1. amorphous InGaZnO4 cooled from the melt at 3 K/ps, In atom (with a share of the trapped electrons; neighbours O at 2.09, 2.13, 2.16, 2.23 and 2.38 Å; nearest metal In at 2.88 Å; 2.01 Å from the defect) at an O vacancy (charge 0; the missing O was bonded to 3 In; nearest metals In at 1.9 Å, In at 2.0 Å, In at 2.1 Å, Zn at 2.9 Å and Ga at 3.4 Å): LAK ΔSCF on r2SCAN geometries (remark: not checked against measurements; a learned potential made the glass) In 3d XPS binding energy shift vs. the mean over In atoms in the defect-free film -0.42 eV
2. amorphous In-Zn oxide (In:Zn = 1:1), In atom (neighbours O at 2.07, 2.14, 2.20 and 2.21 Å; H at 1.81 Å; nearest metal Zn at 2.94 Å; 1.81 Å from the defect) at interstitial H (charge -1; as H on metal; nearest metals In at 1.8 Å, Zn at 2.3 Å, Zn at 2.6 Å, Zn at 2.7 Å and In at 3.2 Å): HSE06 ΔSCF on r2SCAN geometries (remark: not checked against measurements; a learned potential made the glass; usually not the lowest form at this charge; without the cell's charged background, about 0.2 eV higher per unit of positive charge) In 3d XPS binding energy shift vs. the mean over In atoms in the defect-free film -0.49 eV
3. amorphous In-Ga-Zn-O (In:Ga:Zn = 3:1:2), In atom (neighbours O at 2.06, 2.12, 2.17, 2.20 and 2.25 Å; nearest metal Zn at 3.04 Å; 2.66 Å from the defect) at interstitial H (charge +1; as a hydroxyl; nearest metals Zn at 2.4 Å, In at 2.7 Å, In at 2.7 Å, In at 2.7 Å and Ga at 3.4 Å): r2SCAN ΔSCF (remark: not checked against measurements; a learned potential made the glass; without the cell's charged background, about 0.2 eV higher per unit of positive charge) In 3d XPS binding energy shift vs. the mean over In atoms in the defect-free film -0.02 eV
4. amorphous In-Ga-Zn oxide (In:Ga:Zn = 2:2:1), nearest metal to an H on metal at interstitial H (charge -1): HSE06 ΔSCF on r2SCAN geometries (remark: not checked against measurements; a learned potential made the glass; without the cell's charged background, about 0.2 eV higher per unit of positive charge; some sites aren't minima in HSE06; some sites include a lasting rearrangement of the glass; most sites probably have a lower form) mean In 3d core-level binding-energy shift over 15 In sites (relative to the In mean in the defect-free film) -0.18 eV, minimum In 3d core-level binding-energy shift over 15 In sites (relative to the In mean in the defect-free film) -0.68 eV, In 3d core-level binding energy shift relative to the In average in the defect-free film (maximum over 15 sites where the atom is In) 0.44 eV, In 3d core-level shift (CLS) from the mean In 3d binding energy of the defect-free film, averaged over the 5 sites with 4 O and 1 H nearest neighbours -0.27 eV, In 3d core-level shift (CLS) from the mean In 3d binding energy of the defect-free film, averaged over the 8 sites with 5 O and 1 H nearest neighbours -0.17 eV
5. amorphous In-Ga-Zn-O (In:Ga:Zn = 2:1:1), In atom (with a share of the trapped electrons; neighbours O at 2.07, 2.17 and 2.18 Å; nearest metal In at 2.97 Å; 4.15 Å from the defect) at interstitial H (charge -1; as a hydroxyl; nearest metals Zn at 2.4 Å, Zn at 2.5 Å, In at 2.6 Å, In at 2.8 Å and In at 3.0 Å): HSE06 ΔSCF on r2SCAN geometries (remark: not checked against measurements; a learned potential made the glass; metals trap two of the electrons, and in HSE06 such forms are almost never as stable as charge +1; without the cell's charged background, about 0.2 eV higher per unit of positive charge) In 3d XPS binding energy shift vs. the mean over In atoms in the defect-free film -0.43 eV
6. amorphous In-Ga-Zn-O (In:Ga:Zn = 1:3:2), In atom (with a share of the trapped electrons; neighbours O at 2.08, 2.19 and 2.37 Å; nearest metal Ga at 2.71 Å; 2.96 Å from the defect) at an O vacancy holding one H (charge -1; as H on metal; the missing O was bonded to 1 In and 2 Ga; nearest metals Ga at 1.8 Å, Ga at 2.0 Å, Ga at 2.8 Å, In at 3.0 Å and Zn at 3.3 Å): r2SCAN ΔSCF (remark: not checked against measurements; a learned potential made the glass; metals trap two of the electrons, and in HSE06 such forms are almost never as stable as charge +1; includes a lasting rearrangement of the glass; without the cell's charged background, about 0.2 eV higher per unit of positive charge) In 3d XPS binding energy shift vs. the mean over In atoms in the defect-free film -0.28 eV
7. amorphous In-Ga-Zn-O (In:Ga:Zn = 5:1:6), In atom (neighbours O at 2.10, 2.15, 2.19, 2.30, 2.36 and 2.38 Å; nearest metal Zn at 3.07 Å; 2.57 Å from the defect) at interstitial H (charge +1; as a hydroxyl; nearest metals Zn at 2.5 Å, In at 2.6 Å, In at 2.7 Å, In at 3.1 Å and Ga at 3.2 Å): LAK ΔSCF on r2SCAN geometries (remark: not checked against measurements; a learned potential made the glass; without the cell's charged background, about 0.2 eV higher per unit of positive charge) In 3d XPS binding energy shift vs. the mean over In atoms in the defect-free film 0.43 eV
8. amorphous In2O3, In atom (with a share of the trapped electrons; neighbours O at 2.12, 2.19, 2.21 and 2.30 Å; nearest metal In at 2.99 Å; 3.92 Å from the defect) at interstitial H (charge -1; as a hydroxyl; nearest metals In at 2.6 Å, In at 2.7 Å, In at 2.7 Å, In at 3.2 Å and In at 3.2 Å): LAK ΔSCF on r2SCAN geometries (remark: not checked against measurements; a learned potential made the glass; it may ionize in a larger cell; metals trap two of the electrons, and in HSE06 such forms are almost never as stable as charge +1; includes a lasting rearrangement of the glass; without the cell's charged background, about 0.2 eV higher per unit of positive charge) In 3d XPS binding energy shift vs. the mean over In atoms in the defect-free film -0.60 eV